1. face-centered cubic elemental rhodium, ruthenium–vacancy pair (RuRh–VRh), most stable configuration on the diffusion path: r2SCAN (remark: a rival form or path lies close; the same calculation in PBEsol missed its lab check) P_min, lowest principal value of the elastic dipole tensor Pij (P > 0 for expansion) -9.2 eV, median of the three elastic dipole tensor eigenvalues (positive when the crystal tends to expand) -9.1 eV, largest principal value of the elastic dipole tensor (positive for lattice expansion) -9.1 eV
2. monoclinic hafnium(IV) oxide (P21/c, no. 14), niobium–vacancy defect pair (NbHf–VO), O site with 4 Hf ligands, mean bond length 2.20 Å, net spin moment 2 μB when the charge is -1 and 1 μB when it is -2: HSE06 + one-dimensional multiphonon theory (remark: such values missed their lab check badly, and real capture can be far faster) σn (direct multiphonon, 300 K, q = -1) 7.6e-18 cm², σn (direct multiphonon, 150 K, q = -1) 1.1e-18 cm², σn (direct multiphonon, 450 K, q = -1) 2e-17 cm², electron capture coefficient Cn at 300 K by direct multiphonon capture, initial charge state -1 7.1e-11 cm³/s, activation energy of the electron capture cross-section near 300 K, charge state -1 0.07 eV
3. low quartz (silicon(IV) oxide), substitutional palladium on the silicon site (PdSi): DD-RSH-CAM nearest-neighbor Pd-O distance (charge state +1) 1.84 Å, magnitude of the Pd displacement from its lattice site for defect charge +1 0.23 Å, nearest-neighbor Pd-O distance (charge state 0) 1.83 Å, magnitude of the Pd displacement from its lattice site for defect charge 0 0.20 Å, nearest-neighbor Pd-O distance (charge state -1) 1.88 Å, magnitude of the Pd displacement from its lattice site for defect charge -1 0.54 Å
4. transfer of CH3NCH2 from adsorbed W(CH3NCH2) to the W(110) surface, leaving a W adatom: harmonic transition-state theory on rev-vdW-DF2 (remark: this method missed its lab check on barriers) log10 of the forward rate coefficient in s⁻¹ at 200 °C 7.6, log10 of the forward rate coefficient in s⁻¹ at 300 °C 8.6, log10 of the forward rate coefficient in s⁻¹ at 400 °C 9.3, log10 of the reverse rate constant in s⁻¹ at 300 °C, per site at unit coverages 5.7